First-principles data

Q: What does RPBE//r2SCAN+rVV10 give for anatase TiO<sub>2</sub>(001) with 5.5 O nm⁻² substituted by S, starting from the clean surface (surface area of 1.28 nm² per cell) (remark: the starting surface has a lower form)?
A: The change in the vacuum level from the unmodified surface, with potentials aligned deep in the slab is 1.33 eV.

Q: What does RPBE//rev-vdW-DF2 give for the H abstraction step Mo(N(CH<sub>3</sub>)<sub>2</sub>)4* → Mo(CH<sub>3</sub>NCH<sub>2</sub>)(N(CH<sub>3</sub>)<sub>2</sub>)3* + H* on molybdenum(110) at a CH<sub>3</sub> precoverage of 5.7 nm⁻² (in-plane cell area 1.75 nm²)?
A: The E<sub>TS</sub>(covered) − E<sub>TS</sub>(clean), both relative to the gas phase is 4.17 eV.

Task: estimate the optB86b-vdW on r2SCAN geometries result for vacancy-mediated migration of Be in ZrN (zirconium nitride) (space group Fm-3m) (substitutional on the N site, paired with V_N) (remark: the same calculation in r2SCAN missed its lab check).
Answer: E<sub>a</sub> for diffusion at constant c<sub>v</sub> 3.05 eV

Q: What does PBEsol on HSE06 geometries give for S on O's site in β-Ga2O3 (space group C2/m) (charge +1, spin 1/2, on the O site with 3 Ga at a mean 1.91 Å, about C1 symmetry, nucleus: Ga with 5 O at 1.92 to 2.12 Å and 1 S at 2.32 Å, 2.32 Å from the atom with the most spin) (remark: this charge is never the stable one; the isotropic part lacks core polarization)?
A: The isotropic hf interaction constant a of ⁶⁹Ga is -27.3 MHz and the axial hyperfine coupling constant b of ⁶⁹Ga (with A∥ = a + 2b) is -0.02 MHz.

Q: What does harmonic transition-state theory on optB88-vdW//rev-vdW-DF2 give for the reaction Cu(iPr-amd)* → Cu* + iPr-amd* on Al-terminated θ-CuAl2(001) precovered with 2.7 CH3CH(CH2)CH3 per nm² (1.83 nm² cell, iPr-amd: N,N'-diisopropylacetamidinate) (remark: the same calculation in rev-vdW-DF2 missed its lab check on clean surfaces' barriers; the surface itself rearranges; counts from the reactant's rearranged layer; the search may have missed a lower arrangement of the layer; may be too fast, as any rise to the separated fragments isn't counted)?
A: The common logarithm of the reaction probability per surface collision from the gas phase at 300 °C, layer blocking not included is 0.0.

Task: estimate the ωB97X-D3(BJ) result for the gas-phase protolysis SiCl2(CH3)(N(CH3)2) + HCl → SiCl3N(CH3)2 + CH4.
Answer: length of the reacting Si–C bond in the first reactant 1.85 Å, Mayer bond order in reactant 1 of the Si–C bond involved in the reaction 1.17, q<sub>Hirshfeld</sub>(Si) in the first reactant 0.39 e, r(H-Cl) for the reacting bond of reactant 2 1.28 Å and Mayer bond order of the second reactant's reacting hydrogen–chlorine bond 0.99

Q: What does r2SCAN on HSE06 geometries give for a H–Be defect pair (H<sub>i</sub>–Be<sub>Al</sub>) in wurtzite aluminum nitride (space group P6<sub>3</sub>mc) (charge -1, spin 1/2, about Cs symmetry, nucleus: Al with 4 N at 1.87 to 1.91 Å, 3.86 Å from the atom with the most spin, mean of 2 alike) (remark: this charge is never the stable one; the isotropic part lacks core polarization)?
A: The isotropic ²⁷Al HFCC is 48.5 MHz and the axial part b of the aluminum-27 hyperfine interaction (A∥ = A<sub>iso</sub> + 2b) is 3.81 MHz.

Task: estimate the DLPNO-CCSD(T)/CBS//B3LYP-D4 plus ωB97M-V/SMD solvation result for the aqueous cleavage of the B-O bond of B(OH)2-OSi(OH)3 (a cluster model of borosilicate glass) by OH⁻ (1 further explicit water, etchant at 1 mol/L, associative path) (remark: this method missed its lab check; with so few waters the separated reactants lie too high, so the etchant seems too reactive).
Answer: Gibbs energy change ΔG for forming the prereaction complex from the separated reactants at 25 °C -44.6 kJ/mol, G<sub>rel</sub> of the 1st TS (B–O formation with 2-fold H transfer, 25 °C, separated reactants as reference) -1.4 kJ/mol, ΔG<sub>IM</sub> relative to the sum of the isolated reactants (adduct intermediate, T = 25 °C) -52.5 kJ/mol, ΔG‡(TS2) with respect to the separated reactants for B–O bond scission at 25 °C -1.8 kJ/mol and relative free energy of the product complex (PC) at 25 °C, with the sum of the isolated reactants set to zero -49.0 kJ/mol

Q: What does HSE06 on r2SCAN+rVV10 geometries give for (Li, Hf) co-doped layered hexagonal AlN with 4.17% Li and 8.33% Hf on the cation sites, layers held flat (no applied stress, one SQS realization with cell contents Al<sub>42</sub>Hf<sub>4</sub>Li<sub>2</sub>N<sub>48</sub>) (remark: not checked against measurements)?
A: The energy relative to the wurtzite-type (B4) structure is 153.1 meV per formula unit.

Task: estimate the harmonic transition-state theory on optB88-vdW//rev-vdW-DF2 result for the reaction Al(iPr-amd)(C<sub>2</sub>H<sub>5</sub>)<sub>2</sub>* → Al(C<sub>2</sub>H<sub>5</sub>)<sub>2</sub>* + iPr-amd* on Al-terminated NiAl(100) (iPr-amd: N,N'-diisopropylacetamidinate) (remark: the same calculation in rev-vdW-DF2 missed its lab check on barriers; a bond is so stretched that an adsorbate may be little more than its pieces).
Answer: log10 of the forward rate coefficient in s⁻¹ at 200 °C 8.6, log10 of the forward rate coefficient in s⁻¹ at 300 °C 9.4 and log10 of the forward rate coefficient in s⁻¹ at 400 °C 10.0

Task: estimate the PBE0-D3(BJ)/SMD//B3LYP-D4 result for HF-induced splitting of Sc(OH)<sub>2</sub>(H<sub>2</sub>O)-OSc(OH)<sub>2</sub>(H<sub>2</sub>O) (Sc<sub>2</sub>O<sub>3</sub> model cluster) at its Sc–O bond under aqueous conditions (1 M etchant, 3 more waters treated explicitly, bond from the metal to the incoming group forms first) (remark: this method missed its lab check; the metal has fewer neighbors than in many solids, so may react far more easily than its film; the metal may hold too few waters; ωB97M-V's barriers on metals are below measured ones; forms with a further bridge, which can be much lower, were left out).
Answer: Gibbs energy of activation at 25 °C taken as the largest increase from the reactants or any preceding minimum 33.0 kJ/mol and log10 k (Eyring, per bond, k in s⁻¹, 25 °C, 1 M etchant) 7.0

Task: estimate the r²SCAN result for B trapped at a vacancy of Al in Ru2Al3 (space group I4/mmm) (the lowest of the inequivalent Al sites, B next to 4 Ru and 1 Al) (remark: rough, from a coarse k-mesh).
Answer: defect relaxation volume -3.6 Å³

Q: What does transition-state theory with Eckart tunneling on PBE0-D3(BJ)//ωB97X-D3(BJ) give for the homogeneous gas-phase protolytic reaction between SnCl<sub>4</sub> and HBr producing SnBrCl<sub>3</sub> and HCl (remark: the same calculation in ωB97M-V missed its lab check on rates)?
A: The log10 of the high-pressure-limit rate constant (cm³ molecule⁻¹ s⁻¹) at 100 °C is -20.6, the log10 of the high-pressure-limit rate constant (cm³ molecule⁻¹ s⁻¹) at 200 °C is -19.0, the log10 of the high-pressure-limit rate constant (cm³ molecule⁻¹ s⁻¹) at 300 °C is -17.8 and the log10 of the high-pressure-limit rate constant (cm³ molecule⁻¹ s⁻¹) at 400 °C is -17.0.

Q: What does LAK on r2SCAN geometries give for an O atom (neighbours Zn at 1.97 Å (which has 4 O), Zn at 1.98 Å (4 O), Zn at 2.02 Å (3 O), Zn at 2.05 Å (4 O); 3.86 Å from the defect) at an O vacancy holding one H (charge 0; as H on metal; the missing O was bonded to 1 Ga and 3 Zn; nearest metals Zn at 1.7 Å, Zn at 2.0 Å, Zn at 2.1 Å, Ga at 2.2 Å and Zn at 3.3 Å) in non-crystalline Ga-Zn oxide of metal composition Ga:Zn = 1:2 (remark: not checked against measurements; a learned potential made the glass; this form is never the stable one in HSE06)?
A: The isotropic ¹⁷O hyperfine constant a<sub>iso</sub> is -32.7 MHz, the smallest-magnitude principal value of the ¹⁷O hyperfine tensor is -26.2 MHz, the ¹⁷O hyperfine principal value (intermediate in magnitude) is -26.2 MHz and the largest-magnitude ¹⁷O A-tensor principal component is -45.6 MHz.

Q: What does rev-vdW-DF2 give for the band of the W-O stretch of O bonded to Ga and W (mixed with the Ga-O stretch of O bonded to Ga and W; one mode per cell) at the reacting site before the step O-H* + O-WF5* → (O)2WF4* + HF (earlier: WF6 binds at O-H and loses F as HF) on amorphous InGaZnO<sub>4</sub> with a surface OH density of 6.9 nm⁻² (in-plane cell area of 1.2 nm²) (remark: one small patch, and a learned potential made the glass)?
A: The ⟨d⟩ of the stretching bonds is 1.808 Å.

Task: estimate the HSE06 result for the oxygen-vacancy–hydrogen complex near the interface of o-Hf<sub>0.5</sub>Zr<sub>0.5</sub>O<sub>2</sub>(100) grown on a-Al<sub>2</sub>O<sub>3</sub> (z = 0.0 Å into amorphous Al<sub>2</sub>O<sub>3</sub>, with z = 0 at interface 1) (remark: one site in one model; the passivant doesn't stay bonded at the defect; its depth differs with its charge).
Answer: total spin magnetisation in charge state +2 1 μ_B, nearest-neighbor distance of the H atom, to O, charge state +2 0.984 Å, IAO charge of the H atom, charge state +2 0.40 e and largest Hirshfeld-projected spin on any one atom, an Hf atom, charge state +2 0.40 μ_B

Task: estimate the r2SCAN+rVV10 result for the band of the symmetric Si-C stretch of CH3 bonded to Si (mixed with the motion of the slab's own bonds; symmetric Si-O stretch of O bonded to two Si; one mode per cell) at the reacting site after the step O-H* + SiMe3(NMe2) → O-SiMe3* + HNMe2 on dehydrated surface of amorphous SiO<sub>2</sub> with strained, exposed silicon sites and free OH groups at 1.4 nm⁻² (in-plane cell area of 1.5 nm²) (remark: one small patch, and a learned potential made the glass; the product may have lower forms; less sure, as it couples to atoms that were held).
Answer: fraction of the band's vibrational character from the assigned motion 49 %

Task: estimate the HSE06 (partly with r2SCAN force constants) + T-matrix and Boltzmann transport result for an interstitial Ta atom (Ta<sub>i</sub>) in zinc-blende boron phosphide (net charge +1 per defect, number density 1 x 10^20/cm^3, scattering by free charge carriers excluded) (remark: the same calculation in r2SCAN missed its lab check on dopants that give free carriers; from a small supercell, whose images affect the defect strongly).
Answer: κ<sub>L</sub> reduction at 300 K 85 % and defect contribution to the thermal resistivity at 300 K 11 m K/kW

Q: What does HSE06 give for interstitial Cl in non-crystalline Ga-Zn oxide of metal ratio Ga:Zn = 5:1 (Fermi energy at E<sub>C</sub>, chemical potential set by ½Cl<sub>2</sub>) (remark: a learned potential made the glass; not checked against measurements)?
A: The SD of E<sub>form</sub> over sites (charge state -1) is 0.23 eV.

Q: What does HSE06 give for an N dangling bond (backed by two Si) with added H near the interface of Si3N4 on the polar faces of Al0.25Ga0.75N (2.6 Å into the amorphous Si3N4 from interface 2, the N face, (000-1), of Al0.25Ga0.75N against Si3N4) (remark: one site in one model; a lower structure may be missing; the defect moves or rebonds away from this site; not checked against measurements)?
A: The E<sub>bind</sub>(H) referenced to H interstitial 5.7 Å deep in a-Si<sub>3</sub>N<sub>4</sub>, E<sub>F</sub> = E<sub>C</sub> of Al<sub>0.25</sub>Ga<sub>0.75</sub>N, positive for binding is -0.34 eV.

Q: What does HSE06 ΔSCF on r2SCAN+rVV10 geometries give for an O atom (in O4Ru; bonded to Ru, and to 2 Ge of the surface) of reacted RuO4 (inserted into a surface bond) on Cl–Ge(100)(2×1) with one Ge–Cl bond per dimer atom (0.78 nm⁻² coverage) (remark: not checked against measurements; other products may be lower)?
A: The O 1s binding energy minus that of O bonded to Ru in gaseous RuO<sub>4</sub> is -2.33 eV.

Q: What does rev-vdW-DF2//r2SCAN+rVV10 give for the reaction Si3H8(g) → SiH(SiH3)2* + H* (dissociative adsorption) at two neighbouring atoms of a step's edge (bare Si and bare Si) on otherwise H-covered Si(001)-2×1 with unrebonded SB steps (4.73 nm² cell) (remark: r2SCAN+rVV10 missed its lab check on barriers; a spin crossing wasn't calculated; its electronic state is in doubt)?
A: The activation barrier from the adsorbed state is 0.45 eV, the ΔE<sub>TS</sub> with reactants at infinite separation as reference is -0.04 eV, the reverse barrier relative to an intermediate state is 2.45 eV and the overall energy barrier (largest rise from any state to a later one) is 0.45 eV.

Q: What does RPBE ΔSCF on r2SCAN+rVV10 geometries give for a C atom (bonded to 3 H and Pt, and to W of the surface) of intact adsorbed Pt(MeCp)Me3 on bare W(110) (coverage 0.88 per nm²) (remark: its lab check passed, but had no case like this; partly dissociated, with a bond stretched by over 18%; at best metastable, as a reacted form is lower)?
A: The C 1s core-level binding energy relative to E<sub>F</sub> (calibrated against one experimental peak) is 283.66 eV.

Q: What does LAK on r2SCAN geometries give for an O atom (bonded to 2 In and 1 Ga; 3.47 Å from the defect) at an O vacancy holding one H (charge +1; as H on metal; the missing O was bonded to 1 In, 1 Ga and 1 Zn; nearest metals Ga at 1.7 Å, In at 2.3 Å, Zn at 2.4 Å, In at 3.3 Å and Zn at 3.3 Å) in amorphous mixed oxide of indium, gallium and zinc in the atomic proportions 2:1:2 (remark: such values missed their lab check; a learned potential made the glass)?
A: The C_Q(¹⁷O) is 4.22 MHz.